Simulation summary

## α-quartz silica (space group P3221, No. 154), Ge_Si-F_i associate, charge 0, spin 1/2, about C1 symmetry, nucleus: Si with 4 O at 1.60 to 1.63 Å, 2.93 Å from the atom with the most spin
PBEsol on HSE06 geometries results
remark: HSE06, which gave the structure, may spread the hole too far
atomic spin population (Voronoi partitioning): 0.000 electrons